Calculated properties

PBE+D3(BJ) predicts that 1T-PtSe2 (P-3m1, No. 164) ((0001) biaxial strain, ε = +3%) has a strain normal to the (0001) plane of -3.822 %.

GGA-PBEsol predicts that trigonal Cr2NbMoN4 (P3m1, No. 156) ((0001) biaxial strain, ε = +0.5%) has a strain normal to the (0001) plane of -0.237 %.